With HSE06@PBE, we obtain for ordered AlP₀.₅As₀.₅ [R3m] (under biaxial strain of +4.5% in the (0001) plane, other dimensions fixed) a calculated smallest direct gap of 2.227 eV.
Calculations on SnSiO₃ [Pm-3m] with PBEsol yield a calculated smallest direct gap of 2.003 eV.
Calculations on CsLiSnN₂ [P-4m2] with HSE06 yield a calculated smallest direct gap of 1.854 eV.
As measured, unstrained InGaO3 (β-Ga2O3 type, C2/m) has a band gap of 3.3 eV (approximate). Calculations on InGaO3 [Cm] (-0.8% biaxial strain in the (010) plane) with HSE06+D4 yield a calculated smallest direct gap of 3.236 eV.
Calculations on GeSi3O8 [P2/m] (on the lattice of SnSi3O8) with r²SCAN0 yield a calculated smallest direct gap of 5.711 eV.
Calculations on Li3AsTe4 [I-42m] (on the lattice of Li3PTe4) with HSE06@PBE yield a calculated smallest direct gap of 1.363 eV.
With PW91, we obtain for SnSi₅C₆ [P3m1] (3 GPa) a calculated smallest direct gap of 2.368 eV.
With HSE06@PBE, we obtain for Al₅PAs₂Sb₂ [Cm] ([001] axis strained uniaxially by +2.4%) a calculated smallest direct gap of 1.647 eV.